| Formula | Symmetry | Method | r2SCAN electron mean free path at 300 K [nm] |
|---|---|---|---|
| Tb5AsSe5 | C2/m | phonons alone in r2SCAN, at 300 K | 9.4 |
| La3SiTe2 | Fddd, #70 | phonons alone in r2SCAN, at 300 K | 9.2 |
| B27 titanium monosilicide | - | phonons alone in r2SCAN, at 300 K | 16.0 |
| Pt6Ho2B | R-3m, #166 | phonons alone in r2SCAN, at 300 K | 9.5 |
| Al3CuSc2 | R-3m, #166 | phonons alone in r2SCAN, at 300 K | 7.4 |
| neodymium diantimonide (NdSb2) | Cmce, #64 | phonons alone in r2SCAN, at 300 K | 8.1 |
| HfPtAl | P-62m | phonons alone in r2SCAN, at 300 K | 3.1 |
| MoB | I41/amd | phonons alone in r2SCAN, at 300 K | 8.4 |
| Zr8C4O3 | R-3m, #166 | phonons alone in r2SCAN, at 300 K | 5.6 |
| GaCuLi2 | F-43m, #216 | phonons alone in r2SCAN, at 300 K | 12.0 |
| Ti3Ta2C4 | C2/m | phonons alone in r2SCAN, at 300 K | 7.7 |
| MoGeSi | P4/nmm | phonons alone in r2SCAN, at 300 K | 30.0 |
| Zn4Ni3Li2 | P-3m1, #164 | phonons alone in r2SCAN, at 300 K | 11.9 |
| YZr2N3 | P-3m1 | phonons alone in r2SCAN, at 300 K | 6.5 |
| Al7Mg6 | R-3m, #166 | phonons alone in r2SCAN, at 300 K | 11.8 |
| PbTb2N | P6_3/mmc, #194 | phonons alone in r2SCAN, at 300 K | 9.3 |
| KNa2 | P63/mmc | phonons alone in r2SCAN, at 300 K | 22.9 |
| Zr2TcRu | Fm-3m | phonons alone in r2SCAN, at 300 K | 25.3 |
| Zr8ON2 | C2/m, #12 | phonons alone in r2SCAN, at 300 K | 4.3 |
| Zr3ScN4 | Pm-3m, #221 | phonons alone in r2SCAN, at 300 K | 6.7 |
| Tb2PdSb4 | P-4m2 | phonons alone in r2SCAN, at 300 K | 5.8 |
| ZnCu3Mg2 | P6_3/mmc, #194 | phonons alone in r2SCAN, at 300 K | 14.3 |
| Ir2AcGe2 | P4/nmm, #129 | phonons alone in r2SCAN, at 300 K | 3.5 |
| NbPS | Immm | phonons alone in r2SCAN, at 300 K | 3.2 |
| YPt8P2 | C2/m | phonons alone in r2SCAN, at 300 K | 6.4 |
| V2TiC3 | P-3m1, #164 | phonons alone in r2SCAN, at 300 K | 2.9 |
| Bi3Sr7O2 | I4/mmm, #139 | phonons alone in r2SCAN, at 300 K | 7.6 |
| SrCdGa | C2/m | phonons alone in r2SCAN, at 300 K | 6.6 |
| In3SiO6 | R-3, #148 | phonons alone in r2SCAN, at 300 K | 4.5 |
| Nb4SiC3 MAX phase | - | phonons alone in r2SCAN, at 300 K | 2.8 |
| HgPt2Po3 | P-3m1, #164 | phonons alone in r2SCAN, at 300 K | 7.5 |
| In2Au2Cs | C2/m, #12 | phonons alone in r2SCAN, at 300 K | 6.3 |